Compound; Space group; System; Method; Remark; Result
PtPdTe3Se; P3m1; -; r2SCAN+D3(BJ); -; density of states within about 0.2 eV of the Fermi level 0.468 states/eV per atom
strontium platinum aluminum silicide Sr2Pt4Al3Si; C222; Pb-for-Al substitution (4-fold site), 1 in 9; r2SCAN; -; density of states within about 0.4 eV of the Fermi level 0.424 states/eV per atom
In4HgSeTe2; P2/m; -; vdW-DF-cx; -; density of states within about 0.4 eV of the Fermi level 0.384 states/eV per atom
γ2-Mn5Al8; R3m; W substituting for Mn (next to 7 Al and 5 Mn), 1 in 10; MS-B86bl; doubtful: it includes the strain energy of another functional's geometry; substitution energy 0.4 eV